First-principles data

| Crystal | Case | Method | Remark | Result |
|---|---|---|---|---|
| amorphous indium gallium zinc oxide with an atomic ratio of In:Ga:Zn = 1:1:2 | O atom (bonded to 1 In, 1 Ga and 2 Zn; 2.65 Å from the defect) at an O vacancy holding one H (charge -1; as H on metal; the missing O was bonded to 1 In, 1 Ga and 2 Zn; nearest metals In at 1.7 Å, In at 2.1 Å, Zn at 2.2 Å, Ga at 2.7 Å and Zn at 3.2 Å) | DFT-r2SCAN | not checked against measurements; a learned potential made the glass; metals trap two of the electrons, and in HSE06 such forms are almost never as stable as charge +1; includes a lasting rearrangement of the glass; without the cell's charged background, about 0.2 eV higher per unit of positive charge; with the core hole its sign may differ | initial-state O 1s core-level binding energy shift relative to the O average in the defect-free film -0.94 eV; ΔE_B(O 1s, initial state) with respect to the same site in the defect-free cell -0.55 eV |
| amorphous indium gallium zinc oxide with an atomic ratio of In:Ga:Zn = 2:1:3 | O atom (bonded to 4 In; 3.26 Å from the defect) at interstitial H (charge -1; as H on metal; nearest metals Zn at 1.7 Å, In at 2.0 Å, Zn at 3.0 Å, In at 3.0 Å and Zn at 3.5 Å) | DFT-r2SCAN | not checked against measurements; a learned potential made the glass; usually not the lowest form at this charge; without the cell's charged background, about 0.2 eV higher per unit of positive charge; with the core hole its sign may differ | initial-state O 1s core-level binding energy shift relative to the O average in the defect-free film 0.05 eV; ΔE_B(O 1s, initial state) with respect to the same site in the defect-free cell -0.02 eV |
| amorphous-phase InGaZnO₄ | O atom (bonded to 2 In and 2 Zn; 3.75 Å from the defect) at interstitial H (charge -1; as H on metal; nearest metals Ga at 1.6 Å, Zn at 1.8 Å, Zn at 2.9 Å, Ga at 3.1 Å and Zn at 3.5 Å) | DFT-r2SCAN | not checked against measurements; a learned potential made the glass; usually not the lowest form at this charge; includes a lasting rearrangement of the glass; without the cell's charged background, about 0.2 eV higher per unit of positive charge; with the core hole its sign may differ | initial-state O 1s core-level binding energy shift relative to the O average in the defect-free film -0.33 eV; ΔE_B(O 1s, initial state) with respect to the same site in the defect-free cell -0.25 eV |
| amorphous Ga2O3 | O atom (bonded to 3 Ga; 2.89 Å from the defect) at interstitial H (charge -1; as a hydroxyl; nearest metals Ga at 2.5 Å, Ga at 2.5 Å, Ga at 2.8 Å, Ga at 3.0 Å and Ga at 3.0 Å) | DFT-r2SCAN | not checked against measurements; a learned potential made the glass; metals trap two of the electrons, and in HSE06 such forms are almost never as stable as charge +1; includes a lasting rearrangement of the glass; without the cell's charged background, about 0.2 eV higher per unit of positive charge; with the core hole its sign may differ | initial-state O 1s core-level binding energy shift relative to the O average in the defect-free film 0.25 eV; ΔE_B(O 1s, initial state) with respect to the same site in the defect-free cell -0.09 eV |
| non-crystalline Ga-Zn oxide of metal composition Ga:Zn = 1:2 | O atom (bonded to 2 Ga and 2 Zn; 3.14 Å from the defect) at an O vacancy (charge 0; the missing O was bonded to 2 Ga and 1 Zn; nearest metals Ga at 1.5 Å, Ga at 1.6 Å, Zn at 2.0 Å, Zn at 2.7 Å and Zn at 3.6 Å) | DFT-r2SCAN | not checked against measurements; a learned potential made the glass; with the core hole its sign may differ | initial-state O 1s core-level binding energy shift relative to the O average in the defect-free film 0.30 eV; ΔE_B(O 1s, initial state) with respect to the same site in the defect-free cell 0.05 eV |
| amorphous In-Ga-Zn oxide (In:Ga:Zn = 1:2:1) | O atom (bonded to 1 In, 1 Ga and 1 Zn; to 2 Ga and 1 Zn without the defect; 2.63 Å from the defect) at interstitial H (charge -1; as H on metal; nearest metals Zn at 1.7 Å, Ga at 1.9 Å, Zn at 2.6 Å, Ga at 2.9 Å and In at 3.0 Å) | DFT-r2SCAN | not checked against measurements; a learned potential made the glass; usually not the lowest form at this charge; includes a lasting rearrangement of the glass; without the cell's charged background, about 0.2 eV higher per unit of positive charge; with the core hole its sign may differ | initial-state O 1s core-level binding energy shift relative to the O average in the defect-free film -0.21 eV; ΔE_B(O 1s, initial state) with respect to the same site in the defect-free cell -0.20 eV |
| non-crystalline Ga-Zn oxide of metal composition Ga:Zn = 2:1 | O atom (bonded to 3 Ga and 1 Zn; 3.51 Å from the defect) at an O vacancy (charge +2; the missing O was bonded to 2 Ga and 2 Zn; nearest metals Ga at 1.8 Å, Zn at 2.3 Å, Zn at 2.6 Å, Ga at 2.6 Å and Zn at 3.0 Å) | DFT-r2SCAN | not checked against measurements; a learned potential made the glass; includes a lasting rearrangement of the glass; without the cell's charged background, about 0.2 eV higher per unit of positive charge; with the core hole its sign may differ | initial-state O 1s core-level binding energy shift relative to the O average in the defect-free film 0.06 eV; ΔE_B(O 1s, initial state) with respect to the same site in the defect-free cell -0.01 eV |
| amorphous indium gallium zinc oxide with an atomic ratio of In:Ga:Zn = 3:1:2 | O atom (bonded to 3 In and 1 Zn; 3.65 Å from the defect) at an O vacancy (charge +2; the missing O was bonded to 3 In and 1 Zn; nearest metals In at 2.4 Å, In at 2.4 Å, In at 2.4 Å, Zn at 2.9 Å and In at 3.2 Å) | DFT-r2SCAN | not checked against measurements; a learned potential made the glass; without the cell's charged background, about 0.2 eV higher per unit of positive charge; with the core hole its sign may differ | initial-state O 1s core-level binding energy shift relative to the O average in the defect-free film -0.31 eV; ΔE_B(O 1s, initial state) with respect to the same site in the defect-free cell -0.26 eV |
| amorphous In-Ga oxide (In:Ga = 2:1) | O atom (bonded to 2 In and 2 Ga; 3.70 Å from the defect) at interstitial H (charge -1; as H on metal; nearest metals In at 1.8 Å, In at 2.2 Å, Ga at 2.3 Å, In at 2.6 Å and Ga at 3.5 Å) | DFT-r2SCAN | not checked against measurements; a learned potential made the glass; usually not the lowest form at this charge; without the cell's charged background, about 0.2 eV higher per unit of positive charge; with the core hole its sign may differ | initial-state O 1s core-level binding energy shift relative to the O average in the defect-free film 0.04 eV; ΔE_B(O 1s, initial state) with respect to the same site in the defect-free cell -0.01 eV |
| amorphous indium gallium zinc oxide with an atomic ratio of In:Ga:Zn = 3:1:1 | O atom (bonded to 3 In and 1 Zn; 3.82 Å from the defect) at an O vacancy (charge +2; the missing O was bonded to 3 In; nearest metals In at 2.2 Å, In at 2.2 Å, In at 2.7 Å, In at 3.4 Å and In at 3.6 Å) | DFT-r2SCAN | not checked against measurements; a learned potential made the glass; includes a lasting rearrangement of the glass; without the cell's charged background, about 0.2 eV higher per unit of positive charge; with the core hole its sign may differ | initial-state O 1s core-level binding energy shift relative to the O average in the defect-free film 0.14 eV; ΔE_B(O 1s, initial state) with respect to the same site in the defect-free cell 0.24 eV |
| non-crystalline In-Zn oxide of metal composition In:Zn = 1:1 | O atom (bonded to 2 In and 2 Zn; 3.34 Å from the defect) at interstitial H (charge -1; as H on metal; nearest metals Zn at 1.6 Å, Zn at 1.8 Å, In at 2.6 Å, In at 2.8 Å and Zn at 3.2 Å) | DFT-r2SCAN | not checked against measurements; a learned potential made the glass; usually not the lowest form at this charge; includes a lasting rearrangement of the glass; without the cell's charged background, about 0.2 eV higher per unit of positive charge; with the core hole its sign may differ | initial-state O 1s core-level binding energy shift relative to the O average in the defect-free film 0.00 eV; ΔE_B(O 1s, initial state) with respect to the same site in the defect-free cell 0.07 eV |
| amorphous indium gallium zinc oxide with an atomic ratio of In:Ga:Zn = 10:1:1 | O atom (bonded to 3 In and 1 Zn; 3.54 Å from the defect) at interstitial H (charge -1; as a hydroxyl; nearest metals In at 2.4 Å, In at 2.5 Å, In at 2.6 Å, In at 2.7 Å and In at 2.9 Å) | DFT-r2SCAN | not checked against measurements; a learned potential made the glass; the structure isn't a minimum in HSE06; it may ionize in a larger cell; metals trap two of the electrons, and in HSE06 such forms are almost never as stable as charge +1; includes a lasting rearrangement of the glass; without the cell's charged background, about 0.2 eV higher per unit of positive charge; with the core hole its sign may differ | initial-state O 1s core-level binding energy shift relative to the O average in the defect-free film 0.48 eV; ΔE_B(O 1s, initial state) with respect to the same site in the defect-free cell 0.17 eV |
| non-crystalline In-Zn oxide of metal composition In:Zn = 1:3 | O atom (bonded to 2 In and 2 Zn; 2.86 Å from the defect) at an O vacancy (charge +2; the missing O was bonded to 2 In and 1 Zn; nearest metals In at 2.3 Å, Zn at 2.3 Å, In at 2.7 Å, Zn at 2.8 Å and Zn at 2.9 Å) | DFT-r2SCAN | not checked against measurements; a learned potential made the glass; without the cell's charged background, about 0.2 eV higher per unit of positive charge; with the core hole its sign may differ | initial-state O 1s core-level binding energy shift relative to the O average in the defect-free film 0.35 eV; ΔE_B(O 1s, initial state) with respect to the same site in the defect-free cell 0.35 eV |
| non-crystalline In-Ga oxide of metal composition In:Ga = 3:1 | O atom (bonded to 2 In and 1 Ga; to 3 In and 1 Ga without the defect; 2.85 Å from the defect) at an O vacancy (charge 0; the missing O was bonded to 2 In and 1 Ga; nearest metals Ga at 1.6 Å, In at 2.0 Å, In at 2.2 Å, Ga at 3.0 Å and In at 3.5 Å) | DFT-r2SCAN | not checked against measurements; a learned potential made the glass; with the core hole its sign may differ | initial-state O 1s core-level binding energy shift relative to the O average in the defect-free film 0.15 eV; ΔE_B(O 1s, initial state) with respect to the same site in the defect-free cell 0.10 eV |
| amorphous In-Ga-Zn oxide (In:Ga:Zn = 1:3:6) | O atom (bonded to 1 Ga and 3 Zn; 3.79 Å from the defect) at interstitial H (charge -1; as a hydroxyl; nearest metals Ga at 2.4 Å, Zn at 2.6 Å, In at 2.7 Å, In at 2.7 Å and Zn at 3.0 Å) | DFT-r2SCAN | not checked against measurements; a learned potential made the glass; metals trap two of the electrons, and in HSE06 such forms are almost never as stable as charge +1; without the cell's charged background, about 0.2 eV higher per unit of positive charge; with the core hole its sign may differ | initial-state O 1s core-level binding energy shift relative to the O average in the defect-free film 0.14 eV; ΔE_B(O 1s, initial state) with respect to the same site in the defect-free cell -0.06 eV |
| amorphous indium gallium zinc oxide with an atomic ratio of In:Ga:Zn = 5:1:6 | O atom (bonded to 3 Zn; 3.59 Å from the defect) at interstitial H (charge -1; as H on metal; nearest metals Zn at 1.7 Å, Zn at 1.8 Å, Zn at 2.7 Å, Zn at 3.1 Å and Zn at 3.2 Å) | DFT-r2SCAN | not checked against measurements; a learned potential made the glass; usually not the lowest form at this charge; without the cell's charged background, about 0.2 eV higher per unit of positive charge; with the core hole its sign may differ | initial-state O 1s core-level binding energy shift relative to the O average in the defect-free film -0.85 eV; ΔE_B(O 1s, initial state) with respect to the same site in the defect-free cell -0.09 eV |
| amorphous indium gallium zinc oxide with an atomic ratio of In:Ga:Zn = 4:2:3 | O atom (bonded to 2 In, 1 Ga and 1 Zn; 2.27 Å from the defect) at an O vacancy (charge +2; the missing O was bonded to 2 In, 1 Ga and 1 Zn; nearest metals Zn at 2.0 Å, In at 2.2 Å, Ga at 2.3 Å, In at 2.6 Å and Zn at 3.1 Å) | DFT-r2SCAN | not checked against measurements; a learned potential made the glass; without the cell's charged background, about 0.2 eV higher per unit of positive charge; with the core hole its sign may differ | initial-state O 1s core-level binding energy shift relative to the O average in the defect-free film 0.20 eV; ΔE_B(O 1s, initial state) with respect to the same site in the defect-free cell 0.39 eV |
| amorphous indium gallium zinc oxide with an atomic ratio of In:Ga:Zn = 1:1:4 | O atom (of a hydroxyl; neighbours Zn at 2.07 Å (which has 4 O), In at 2.22 Å (5 O); H at 0.998 Å; 1.0 Å from the defect) at interstitial H (charge +1; as a hydroxyl; nearest metals Zn at 2.5 Å, In at 2.6 Å, Ga at 2.7 Å, In at 2.8 Å and Zn at 2.9 Å) | DFT-r2SCAN | not checked against measurements; a learned potential made the glass; without the cell's charged background, about 0.2 eV higher per unit of positive charge; with the core hole its sign may differ | initial-state O 1s core-level binding energy shift relative to the O average in the defect-free film -0.12 eV; ΔE_B(O 1s, initial state) with respect to the same site in the defect-free cell 0.36 eV |
| amorphous indium gallium zinc oxide with an atomic ratio of In:Ga:Zn = 5:1:3 | O atom (bonded to 3 In and 1 Zn; 3.47 Å from the defect) at interstitial H (charge +1; as a hydroxyl; nearest metals Zn at 2.4 Å, In at 2.7 Å, In at 2.9 Å, In at 2.9 Å and In at 2.9 Å) | DFT-r2SCAN | not checked against measurements; a learned potential made the glass; includes a lasting rearrangement of the glass; without the cell's charged background, about 0.2 eV higher per unit of positive charge; with the core hole its sign may differ | initial-state O 1s core-level binding energy shift relative to the O average in the defect-free film 0.18 eV; ΔE_B(O 1s, initial state) with respect to the same site in the defect-free cell 0.09 eV |
| non-crystalline In-Zn oxide of metal composition In:Zn = 1:2 | O atom (bonded to 1 In and 3 Zn; 3.72 Å from the defect) at an O vacancy (charge +2; the missing O was bonded to 1 In and 3 Zn; nearest metals Zn at 2.0 Å, Zn at 2.2 Å, In at 2.4 Å, Zn at 2.7 Å and Zn at 3.3 Å) | DFT-r2SCAN | not checked against measurements; a learned potential made the glass; includes a lasting rearrangement of the glass; without the cell's charged background, about 0.2 eV higher per unit of positive charge; with the core hole its sign may differ | initial-state O 1s core-level binding energy shift relative to the O average in the defect-free film -0.18 eV; ΔE_B(O 1s, initial state) with respect to the same site in the defect-free cell 0.20 eV |
| amorphous indium gallium zinc oxide with an atomic ratio of In:Ga:Zn = 2:1:1 | O atom (bonded to 2 In, 1 Ga and 1 Zn; 3.60 Å from the defect) at an O vacancy (charge 0; the missing O was bonded to 3 In and 1 Zn; nearest metals Zn at 1.8 Å, In at 1.9 Å, In at 2.1 Å, In at 2.2 Å and In at 3.6 Å) | DFT-r2SCAN | not checked against measurements; a learned potential made the glass; includes a lasting rearrangement of the glass; with the core hole its sign may differ | initial-state O 1s core-level binding energy shift relative to the O average in the defect-free film 0.40 eV; ΔE_B(O 1s, initial state) with respect to the same site in the defect-free cell -0.20 eV |
| amorphous indium gallium zinc oxide with an atomic ratio of In:Ga:Zn = 1:4:1 | O atom (bonded to 2 Ga and 1 Zn; 3.48 Å from the defect) at interstitial H (charge -1; as a hydroxyl; nearest metals Ga at 2.4 Å, Zn at 2.5 Å, Zn at 2.5 Å, Ga at 2.8 Å and In at 3.0 Å) | DFT-r2SCAN | not checked against measurements; a learned potential made the glass; it may ionize in a larger cell; metals trap two of the electrons, and in HSE06 such forms are almost never as stable as charge +1; without the cell's charged background, about 0.2 eV higher per unit of positive charge; with the core hole its sign may differ | initial-state O 1s core-level binding energy shift relative to the O average in the defect-free film -0.34 eV; ΔE_B(O 1s, initial state) with respect to the same site in the defect-free cell 0.07 eV |
| amorphous indium gallium zinc oxide with an atomic ratio of In:Ga:Zn = 1:3:2 | O atom (bonded to 1 In and 2 Ga; 3.33 Å from the defect) at an O vacancy (charge 0; the missing O was bonded to 2 In, 1 Ga and 1 Zn; nearest metals In at 1.4 Å, Ga at 1.6 Å, In at 2.5 Å, Zn at 2.6 Å and Ga at 3.7 Å) | DFT-r2SCAN | not checked against measurements; a learned potential made the glass; with the core hole its sign may differ | initial-state O 1s core-level binding energy shift relative to the O average in the defect-free film -0.24 eV; ΔE_B(O 1s, initial state) with respect to the same site in the defect-free cell 0.09 eV |
| amorphous In-Ga-Zn oxide (In:Ga:Zn = 4:1:1) | O atom (bonded to 3 In and 1 Ga; 3.08 Å from the defect) at an O vacancy holding one H (charge +1; as H on metal; the missing O was bonded to 2 In, 1 Ga and 1 Zn; nearest metals Ga at 2.0 Å, Zn at 2.2 Å, In at 2.4 Å, In at 2.6 Å and In at 2.8 Å) | DFT-r2SCAN | not checked against measurements; a learned potential made the glass; without the cell's charged background, about 0.2 eV higher per unit of positive charge; with the core hole its sign may differ | initial-state O 1s core-level binding energy shift relative to the O average in the defect-free film -0.06 eV; ΔE_B(O 1s, initial state) with respect to the same site in the defect-free cell 0.05 eV |
| non-crystalline In-Ga oxide of metal composition In:Ga = 1:5 | O atom (bonded to 3 Ga; 3.22 Å from the defect) at an O vacancy (charge 0; the missing O was bonded to 4 Ga; nearest metals Ga at 1.3 Å, Ga at 1.6 Å, Ga at 2.3 Å, Ga at 2.3 Å and Ga at 3.4 Å) | DFT-r2SCAN | not checked against measurements; a learned potential made the glass; with the core hole its sign may differ | initial-state O 1s core-level binding energy shift relative to the O average in the defect-free film 0.02 eV; ΔE_B(O 1s, initial state) with respect to the same site in the defect-free cell -0.04 eV |
| amorphous-phase In₂O₃ | O atom (neighbours In at 2.01 Å (which has 6 O), In at 2.08 Å (5 O), In at 2.10 Å (5 O); 2.43 Å from the defect) at interstitial H (charge -1; as H on metal; nearest metals In at 1.8 Å, In at 1.9 Å, In at 3.2 Å, In at 3.3 Å and In at 3.4 Å) | DFT-r2SCAN | not checked against measurements; a learned potential made the glass; usually not the lowest form at this charge; includes a lasting rearrangement of the glass; without the cell's charged background, about 0.2 eV higher per unit of positive charge; with the core hole its sign may differ | initial-state O 1s core-level binding energy shift relative to the O average in the defect-free film -0.60 eV; ΔE_B(O 1s, initial state) with respect to the same site in the defect-free cell -0.89 eV |
| amorphous indium gallium zinc oxide with an atomic ratio of In:Ga:Zn = 3:2:1 | O atom (of a hydroxyl; neighbours Ga at 1.91 Å (which has 5 O), In at 2.24 Å (6 O); H at 0.967 Å; 0.97 Å from the defect) at an O vacancy holding two H (charge +2; as one H on metal and a hydroxyl; the missing O was bonded to 2 In and 1 Zn; nearest metals In at 1.9 Å, Zn at 2.3 Å, In at 2.6 Å, Ga at 2.9 Å and Ga at 3.3 Å) | DFT-r2SCAN | not checked against measurements; a learned potential made the glass; without the cell's charged background, about 0.2 eV higher per unit of positive charge; with the core hole its sign may differ | initial-state O 1s core-level binding energy shift relative to the O average in the defect-free film 0.95 eV; ΔE_B(O 1s, initial state) with respect to the same site in the defect-free cell 1.83 eV |
| amorphous In-Ga-Zn oxide (In:Ga:Zn = 2:1:2) | O atom (neighbours In at 2.11 Å (which has 5 O), In at 2.18 Å (6 O), In at 2.18 Å (6 O), In at 2.46 Å (6 O)), defect-free, quenched sample 2 | DFT-r2SCAN | not checked against measurements; a learned potential made the glass | initial-state O 1s core-level binding energy shift relative to the O average in the defect-free film 0.02 eV |